Calculations on perovskite SrZrO3 with 1 Ca for Zr and 1 O vacancy in 8 formula units (lowest arrangement found, stress-free, space group P1, pseudocubic axes a ≤ b ≤ c) with PBEsol on r²SCAN+rVV10 geometries (remark: not checked against measurements) yield a mean Born dynamical charge of calcium in the a direction of 2.14 e, an average Born dynamical charge of Ca along b of 2.94 e, a ⟨Z*cc⟩ of Ca of 3.00 e, a mean Born dynamical charge of oxygen in the a direction of -2.65 e, an average Born dynamical charge of O along b of -2.69 e and a ⟨Z*cc⟩ of O of -2.70 e.